First-principles data

Compound; System; Theory; Remark; Result
Mo(110) (clean surface); "reaction MoOCl4 → MoOCl3* + Cl* at a full inhibitor layer of bis(dimethylamino)dimethylsilane (bound by SiMe2(NMe2)2 → SiC6H17N2* + ½ H2; 2.0 per nm²), less one molecule per cell,, 1.54 nm² cell, gas at 10 Pa"; transition-state theory on rev-vdW-DF2//r2SCAN+rVV10; "not checked against measurements; other bonds change too; with estimated vibrations"; "log10 of the net rate per site in s⁻¹, ignoring competing reactions (250 °C) 4.2; log10 of the net rate per site in s⁻¹, ignoring competing reactions (400 °C) 4.1; log10 of the net rate per site in s⁻¹, ignoring competing reactions (550 °C) 4.0"
peroxide defect (q = +2) formed by hole self-trapping in amorphous Ga-Zn oxide with Ga:Zn = 5:1; on atoms within a few Å of an O site at the top of the valence band, originally bonded to Ga at 1.83 Å, Ga at 1.84 Å, Zn at 2.01 Å; HISS; "a learned potential made the glass; not checked against measurements, and a related check on crystals missed; one site in one model"; "transition level below conduction band (+2/0) 3.15 eV; transition level above valence band (+2/0) 1.48 eV"
the first intermediate in the aqueous cleavage of the Si-O bond of SiF3-OSi(OH)3 (a cluster model of SiO2) by acid hydrolysis with H3O⁺; "3 further explicit waters, etchant at 1 mol/L, associative path; at this point: adduct"; ωB97M-V/SMD//B3LYP-D4; -; "Si-O Wiberg bond order (bond to the leaving group) 0.70; intrinsic atomic orbital charge on the central Si 2.06 e; intrinsic atomic orbital charge on the leaving O -1.02 e"
Si dangling bond bonded to two Si atoms and one Ge atom near the SiO₂/strained Si₀.₅Ge₀.₅(001) interface, Si₀.₅Ge₀.₅ at the in-plane lattice constant of Si; 0.8 Å into the Si0.5Ge0.5 from interface 2, total charge 0, reaction: Si• + H2 → Si-H + H; HSE06 + transition-state theory with a kT/h prefactor; "one path at one site in one model; the released atom ends up bonded, not free; this method missed its lab check"; "log10 of the zero-point-corrected forward rate per second (at 125 °C) 1.1; log10 of the zero-point-corrected forward rate per second (at 400 °C) 6.1"
diamond cubic Si; lithium–oxygen defect pair (Liᵢ–Oᵢ), in its lowest form at each charge; DFT-HSE06; -; "relaxation volume (charge +1, Fermi level at the valence band top) 17.5 Å³; relaxation volume (charge +1, Fermi level at the conduction band bottom) 14.7 Å³; slope of the formation energy with tensile biaxial strain in the (001) plane (charge +1, Fermi level at the valence band top) -135 meV/%; slope of the formation energy with tensile strain under uniaxial stress along [110] (charge +1, Fermi level at the valence band top, minimum over orientations) -114 meV/%; slope of the formation energy with tensile strain under uniaxial stress along [110] (charge +1, Fermi level at the valence band top, maximum over orientations) -13 meV/%"
carbon-doped oxide (SiCOH) with two CH3 for every three Si (amorphous Si₂₇C₁₈O₄₅H₅₄ model); one NO molecule; PBE0-D3(BJ) on r2SCAN+rVV10 geometries; "not checked against measurements; the glass is a bond-switching model; the search can miss sites where the gas takes an electron or reacts; in some cells one of the path's saddles is unconfirmed, so the barrier may be too low, or the top is approximate, as no saddle converged, or what the saddle joins is unconfirmed"; barrier to permeation (highest point of the easiest path through the glass, relative to the free gas, median over 5 cells) 0.12 eV
free-standing HfO₂ slab (parent phase: polar orthorhombic Pca21, orientation: (111), cation layers: 6); polar axis c, 1×2 cell, with 2 × (OH⁻ added on the positive face and H⁺ added on the negative face) per 90 Å² cell; r2SCAN+rVV10; not checked against measurements; "polar displacement in the film's middle as a share of the bulk's (along the bulk's direction) 103 %; polar displacement of the cations relative to the anions in the film's middle (in-plane magnitude) 0.234 Å; polar displacement of the cations relative to the anions in the film's middle (toward the positive face) 0.180 Å"
molybdenum in place of an nickel atom in amorphous Ni₅₀Ta₅₀; mean over sites; PBEsol on r2SCAN geometries; "the same calculation in r2SCAN missed its lab check; a learned potential made the glass; only 1 site gave a value; sites were chosen for an easy hop of the host's atom"; activation energy of the vacancy hop relative to Ni's own (barrier difference less binding) -0.06 eV
perovskite-type NaTaO₃; (001) film at +1% biaxial strain, space group P21/m, pseudocubic axes a ≤ b; r2SCAN+rVV10; not checked against measurements; "lattice constant a 3.906 Å; lattice constant b 3.906 Å; lattice constant c 3.855 Å; volume per formula unit 58.81 Å³; mean bond angle at the anions that join octahedra 157.1 degrees; largest deviation of a cell angle from 90° 0.6 degrees"
[MoCl₅(H₂O)]⁻ dissolved in water; octahedral, triplet; ωB97M-V/SMD//B3LYP-D4 with no outer waters; -; "HOMO energy -8.980 eV; LUMO energy (may be a diffuse state) -2.028 eV; continuum solvation energy -226.5 kJ/mol; dipole moment (about the center of mass) 8.67 D"
Sr (single atom) / free-standing pristine 1L 1T-SnS₂; -; RPBE on r2SCAN+rVV10 geometries; the same calculation in r2SCAN+rVV10 missed its lab check; "binding energy (at its deepest site, against the free atom, positive if bound) 3.51 eV; energy relative to the free atom (at the transition state for passing through) -1.46 eV"
amorphous indium gallium zinc oxide with an atomic ratio of In:Ga:Zn = 4:2:3; "O atom (bonded to 1 In, 2 Ga and 1 Zn; to 1 In and 2 Ga without the defect; 3.06 Å from the defect) at an O vacancy (charge +2; the missing O was bonded to 1 In, 1 Ga and 1 Zn; nearest metals Zn at 2.0 Å, Ga at 2.5 Å, In at 2.5 Å, Zn at 3.2 Å and Ga at 3.6 Å)"; LAK on r2SCAN geometries; "such values missed their lab check; a learned potential made the glass"; quadrupole coupling C_Q of ¹⁷O 2.06 MHz